Calculated properties

Formula, Space group, Functional, Result
Y3NiAl3Si2, P-62m, r²SCAN, atomic volume 19 A^3/atom
Ta4Mo5, I4/mmm, r²SCAN, calculated band-gap energy 0.0 eV